Simulation summary

tetragonal CaGdPt2 in P4/mmm, (0 0 1)-oriented surface
functional: r²SCAN
work function: 2.06 eV

Ba23Sr6CuO30 in P1
functional: PBE0
energy of formation: -2.54 eV per atom

orthorhombic BiAsSe3 in Pnma
functional: HSE06+D3
volume: 24.7 Å³ per atom

Ti4Ta2PbC4Sb3 in P-3m1
functional: PBEsol
volume: 17.0 Å³ per atom

ScFeCo in Imma, (031) surface
functional: r²SCAN
work function: 3.47 eV

SrTi2O4 in Cmcm
functional: HSE06
volume: 11.7 Å³ per atom

rhombohedral Rb2Ba2Ca3H12 in R-3
functional: r²SCAN
computed band gap: 3.37 eV

tetragonal Mg3Cd4Zn8SnSe16 in P-4m2
functional: HSEsol
net moment: 0.00 μB per atom

hexagonal NaMgBi in P-62m
functional: r²SCAN
computed band gap: 0.00 eV

rhombohedral calcium hafnate (CaHfO3) in R3c
functional: r²SCAN
energy of formation: -3.64 eV per atom
experimental value: CaHfO3 (Pnma): formation enthalpy -425.1 kcal/mol, or -3.687 eV/atom (298 K)

zinc-blende BP in F-43m, (110) surface
functional: band alignment in G0W0 (on r²SCAN's bands)
ionisation energy by G0W0: 6.46 eV
electron affinity by G0W0 at the most stable face: 4.31 eV

orthorhombic Y2Ge5 in Pmmn, (1 1 4)-oriented surface
functional: r²SCAN
surface energy: 0.91 J/m²